monoclinic BiGa2In6 (C2/m) | r2SCAN | states at Fermi level with spin-orbit coupling: 0.40 per eV per atom
orthorhombic PtRhMg (Imma) | r2SCAN | states at Fermi level with spin-orbit coupling: 0.51 per eV per atom | cohesive energy with spin-orbit coupling: 4.48 eV/atom
tetragonal Al2CuIr2CoZr2 (P-4m2) | r2SCAN | states at Fermi level with spin-orbit coupling: 0.48 per eV per atom | cohesive energy with spin-orbit coupling: 5.71 eV/atom
tetragonal NiWSrP2 (I-4m2) | r2SCAN | states at Fermi level with spin-orbit coupling: 0.43 per eV per atom